Computed values

crystal, symmetry, functional, effective mass of electrons [mₑ]
BaSrNb4O12 (barium strontium niobium oxide), P4/mmm, r2SCAN, 0.45
Na7Fe3O8 (sodium iron oxide), P-1, r2SCAN+U, 0.65
BaMg3TiN4 (barium magnesium titanium nitride), Cm, r2SCAN, 1.50
C6H14Cl4N2Pd, P-1, r2SCAN+rVV10, 4.40
BaCaNiF6 (barium calcium nickel fluoride), P-31c, r2SCAN+U, 33.00
DyY3N4, Pm-3m, r2SCAN, 0.22
MgV2O4 (magnesium vanadium oxide), C2/c, r2SCAN+U, 12.00
RbBiCl4, C2/c, r2SCAN+rVV10, 4.10
Cs2TaNiSe4 (cesium tantalum nickel selenide), C2/c, r2SCAN+rVV10, 17.00
Ag7Hf6F31 (silver hafnium fluoride), R-3, r2SCAN, 0.65
TlNiRuCl6, P312, r2SCAN+U+rVV10, 5.10
C13H16O3, P21, r2SCAN+rVV10, 4.50